Simulation summary

At the DFT (r2SCAN) level, TaNi3 on BeTe(110) shows an energy per unit interface area of 1.16 J m-2.
At the DFT (r2SCAN) level, Ir2Si deposited on GaSb(001) shows an energy per unit interface area of 0.71 J m-2.
At the DFT (r2SCAN) level, ScIr on AlGaN2(0001) shows an energy per unit interface area of 1.21 J m-2.
At the DFT (r2SCAN) level, LaPt5 on GaN(0001) shows an energy per unit interface area of 0.57 J m-2.
According to DFT (r2SCAN), YS deposited on GaN(10-10) has an energy per unit interface area of 0.82 J m-2.
According to DFT (r2SCAN), Sc deposited on AlGaN2(0001) has an energy per unit interface area of -4.94 J m-2.
At the DFT (r2SCAN) level, Ir2Si deposited on Si(111), with Sb segregated at the interface shows an energy per unit interface area of 0.02 J m-2.
At the DFT (r2SCAN) level, NiSi deposited on GaSb(001) shows an energy per unit interface area of 1.23 J m-2.